Calculated properties

C solute atom at the [1-10]-axis Σ3 symmetric tilt CSL boundary on the (112) plane of bcc W (one segregated atom for every 0.74 nm² of boundary) was studied in r²SCAN (remark: this method missed its lab check), where its min E_seg vs. interstitial solute in bulk W (E_seg < 0: segregation favored) equals -1.70 eV.